Calculated properties

Task: estimate the DFT-r2SCAN result for HfMn (Pm$\bar{3}$m, cubic) (remark: doubtful: the cell isn't fully relaxed).
Answer: density of states within about 0.2 eV of the Fermi level 1.386 states/eV per atom, mean Fermi velocity 3.656 10⁵ m/s, spin polarisation near the Fermi level -45.21 % and largest spin moment on one atom 2.417 μB

Task: estimate the HSE06@PBE result for ordered Si$_{0.5}$Ge$_{0.5}$O$_{2}$ (P2$_{1}$/c, monoclinic) (+1.5% equibiaxial strain in (001)).
Answer: calculated band gap 4.9 eV

Q: What does DFT-PBE give for rhombohedral perovskite potassium niobate (remark: doubtful)?
A: The mean electron mass is 1.06 electron masses.

Q: What does DFT-r2SCAN give for Ge3C (P63mc) (remark: without LO-TO splitting)?
A: The top optical phonon is 641 cm⁻¹.

Task: estimate the DFT-PBEsol result for Mo3Ga (Pm-3n) (on the lattice of Mn3Ga).
Answer: density of states within about 0.2 eV of the Fermi level 0.240 states/eV per atom

Task: estimate the DFT-PBEsol result for AlBSb2 (R3m).
Answer: volume 23 Å³ per atom

Q: What does DFT-PBEsol give for ordered Hf$_{0.5}$Ti$_{0.5}$O$_{2}$ (Pmn2$_{1}$, orthorhombic) (-1.5% [010] uniaxial strain)?
A: The energy relative to the unstrained cell is 0.901 meV/atom and the uniaxial stress, positive in tension is -0.961 GPa.

Q: What does TPSS give for ordered ZnSe$_{0.25}$Te$_{0.75}$ (R3m, rhombohedral) (remark: doubtful: it includes the strain energy of another functional's geometry)?
A: The energy of formation is -0.5 eV per atom.

Task: estimate the GFN1-xTB (tight binding) result for WMoSe4 (P-6m2) (+2.25% biaxial strain in the (0001) plane) (remark: without LO-TO splitting).
Answer: top optical phonon 295 cm⁻¹

Q: What does MACE-MPA-0+D3(BJ) (machine-learned potential) give for cubic silver oxide (+0.8% equibiaxial strain in (001))?
A: The energy relative to the unstrained cell is 0.038 meV/atom and the mean in-plane stress, positive in tension is 0.043 GPa.

Q: What does DFT-r2SCAN give for Mo$_{2}$S$_{2}$SeTe (P3m1, trigonal) (remark: doubtful: it includes the strain energy of another functional's geometry)?
A: The energy of formation is -0.7 eV per atom.

Task: estimate the DFT-PBEsol result for YScSi$_{2}$O$_{7}$ (C2, monoclinic) (+1% equibiaxial strain in (010)).
Answer: longest distance from Y to its first shell of neighbours 2.403 Å and strain normal to the (010) plane -1.022 %

Q: What does DFT-PBEsol give for Sn3N4 (I-43d) (remark: doubtful)?
A: The hole mass (harmonic mean over directions) is 0.941 m_e.

Task: estimate the r²SCAN+D3(BJ)-ATM result for Ca$_{3}$Ag$_{3}$AsP$_{2}$ (P$\bar{6}$2m, hexagonal) (P$\bar{6}$2m configuration, 44% heteroatomic pairs).
Answer: volume 20 Å³ per atom

Task: estimate the DFT-PBEsol result for titanium orthosilicate (I4$_{1}$md, tetragonal) (-1.5% equibiaxial strain in (100)).
Answer: mean electron mass 1.79 electron masses

Q: What does DFT-PBEsol give for NiAs-type NiTe (P63/mmc) (remark: without LO-TO splitting)?
A: The top optical phonon is 215 cm⁻¹.